amorphous-phase In2O3, O atom (bonded to 3 In; 3.58 Å from the defect) at an O vacancy (charge 0; the missing O was bonded to 4 In; nearest metals In at 1.8 Å, In at 1.9 Å, In at 2.2 Å, In at 2.9 Å and In at 3.5 Å); HSE06 on r2SCAN geometries (remark: such values missed their lab check; a learned potential made the glass; it may ionize in a larger cell); oxygen-17 quadrupolar coupling C_Q: 5.42 MHz
a-Ga-Zn-O (cation ratio Ga:Zn = 5:1), O atom (bonded to 3 Ga; 2.84 Å from the defect) at an O vacancy holding two H (charge 0; as two H on metals; the missing O was bonded to 2 Ga and 1 Zn; nearest metals Ga at 1.7 Å, Ga at 1.9 Å, Zn at 2.0 Å, Ga at 3.0 Å and Ga at 3.2 Å); LAK on r2SCAN geometries (remark: such values missed their lab check; a learned potential made the glass); oxygen-17 quadrupolar coupling C_Q: 5.83 MHz
a-In-Zn-O (cation ratio In:Zn = 5:1), O atom (bonded to 3 In; 3.00 Å from the defect) at an O vacancy holding one H (charge +1; as H on metal; the missing O was bonded to 3 In; nearest metals In at 1.9 Å, In at 2.0 Å, In at 2.1 Å, In at 3.6 Å and In at 3.7 Å); LAK on r2SCAN geometries (remark: such values missed their lab check; a learned potential made the glass); oxygen-17 quadrupolar coupling C_Q: 5.22 MHz
a-Ga-Zn-O (cation ratio Ga:Zn = 2:1), O atom (bonded to 2 Ga and 1 Zn; 3.14 Å from the defect) at an O vacancy with one H 2.0 Å away (charge -1; as H on metal; the missing O was bonded to 2 Ga and 2 Zn; the metals nearest to the vacant site are Ga at 1.5 Å, Zn at 1.6 Å, Ga at 2.0 Å, Zn at 2.7 Å and Zn at 2.8 Å); HSE06 on r2SCAN geometries (remark: such values missed their lab check; a learned potential made the glass; metals trap two of the electrons); oxygen-17 quadrupolar coupling C_Q: 3.66 MHz
amorphous In-Ga-Zn-O (In:Ga:Zn = 1:3:2), O atom (bonded to 1 In and 2 Zn; 3.06 Å from the defect) at an O vacancy holding one H (charge +1; as H on metal; the missing O was bonded to 2 In, 1 Ga and 1 Zn; nearest metals In at 2.0 Å, Zn at 2.1 Å, In at 2.4 Å, Ga at 3.0 Å and Ga at 3.3 Å); LAK on r2SCAN geometries (remark: such values missed their lab check; a learned potential made the glass); oxygen-17 quadrupolar coupling C_Q: 5.47 MHz
amorphous In-Ga-Zn oxide (In:Ga:Zn = 1:3:6), O atom (bonded to 2 Ga and 1 Zn; 2.87 Å from the defect) at an O vacancy holding one H (charge +1; as H on metal; the missing O was bonded to 1 Ga and 3 Zn; nearest metals Zn at 1.7 Å, Zn at 2.1 Å, Ga at 2.7 Å, Zn at 2.7 Å and Ga at 3.5 Å); LAK on r2SCAN geometries (remark: such values missed their lab check; a learned potential made the glass); oxygen-17 quadrupolar coupling C_Q: 4.77 MHz
amorphous-phase Ga2O3, O atom (bonded to 3 Ga; 3.86 Å from the defect) at interstitial H (charge +1; as a hydroxyl; nearest metals Ga at 2.3 Å, Ga at 2.6 Å, Ga at 2.7 Å, Ga at 2.7 Å and Ga at 2.9 Å); r²SCAN (remark: such values missed their lab check; a learned potential made the glass); oxygen-17 quadrupolar coupling C_Q: 4.93 MHz; electric field gradient asymmetry parameter: 0.45
a-In-Zn-O (cation ratio In:Zn = 1:2), O atom (bonded to 2 In and 2 Zn; 3.46 Å from the defect) at an O vacancy (charge +2; the missing O was bonded to 2 In and 2 Zn; nearest metals Zn at 1.7 Å, In at 2.2 Å, In at 2.3 Å, Zn at 2.9 Å and Zn at 3.2 Å); LAK on r2SCAN geometries (remark: such values missed their lab check; a learned potential made the glass); oxygen-17 quadrupolar coupling C_Q: -2.70 MHz
amorphous In-Ga-Zn-O (In:Ga:Zn = 2:3:1), O atom (bonded to 1 In and 2 Ga; 3.53 Å from the defect) at an O vacancy holding one H (charge -1; as H on metal; the missing O was bonded to 2 In, 1 Ga and 1 Zn; nearest metals In at 2.1 Å, Zn at 2.1 Å, Ga at 2.3 Å, In at 2.9 Å and Ga at 3.4 Å); LAK on r2SCAN geometries (remark: such values missed their lab check; a learned potential made the glass; it may ionize in a larger cell; metals trap two of the electrons, and in HSE06 such forms are almost never as stable as charge +1); oxygen-17 quadrupolar coupling C_Q: 4.39 MHz
a-Ga-Zn-O (cation ratio Ga:Zn = 1:1), O atom (bonded to 2 Ga and 2 Zn; 3.64 Å from the defect) at interstitial H (charge -1; as H on metal; nearest metals Zn at 1.6 Å, Zn at 1.8 Å, Ga at 2.9 Å, Zn at 3.2 Å and Zn at 3.3 Å); LAK on r2SCAN geometries (remark: such values missed their lab check; a learned potential made the glass; usually not the lowest form at this charge; the sign means little, as η is near 1); oxygen-17 quadrupolar coupling C_Q: -2.37 MHz
amorphous In-Ga-Zn-O (In:Ga:Zn = 10:1:1), O atom (of a hydroxyl; neighbours In at 2.17 Å (which has 6 O), In at 2.27 Å (5 O), Zn at 2.34 Å (5 O); H at 0.986 Å; 0.99 Å from the defect) at interstitial H (charge -1; as a hydroxyl; nearest metals Ga at 2.4 Å, In at 2.6 Å, In at 2.7 Å, In at 2.7 Å and In at 3.2 Å); LAK on r2SCAN geometries (remark: such values missed their lab check; a learned potential made the glass; metals trap two of the electrons, and in HSE06 such forms are almost never as stable as charge +1; includes a lasting rearrangement of the glass); oxygen-17 quadrupolar coupling C_Q: -5.54 MHz; electric field gradient asymmetry parameter: 0.14
a-In-Ga-O (cation ratio In:Ga = 1:1), O atom (bonded to 1 In and 2 Ga; 2.52 Å from the defect) at an O vacancy (charge +2; the missing O was bonded to 1 In and 2 Ga; nearest metals Ga at 2.2 Å, Ga at 2.3 Å, In at 2.5 Å, Ga at 2.8 Å and Ga at 3.6 Å); LAK on r2SCAN geometries (remark: such values missed their lab check; a learned potential made the glass); oxygen-17 quadrupolar coupling C_Q: 6.24 MHz